cubic MgO [Fm3̄m, #225], P substituting for O, defect charge +2, electron spin 1/2, point symmetry ~C2
functional: HSE06
remark: this charge is never the stable one
total net spin on magnesium atoms: 0.14 electrons
total net spin on oxygen atoms: 0.29 electrons
total net spin on phosphorus atoms: 0.57 electrons

alpha-quartz SiO₂ [P3₂21, #154], defect pair of N substituting for O and Mg substituting for Si, q = +1, S = 1, approximate C1 symmetry
functional: DD-PBE0 on HSE06 geometries
total net spin on magnesium atoms: 0.00 electrons
total net spin on nitrogen atoms: 1.42 electrons
total net spin on oxygen atoms: 0.52 electrons
total net spin on silicon atoms: 0.06 electrons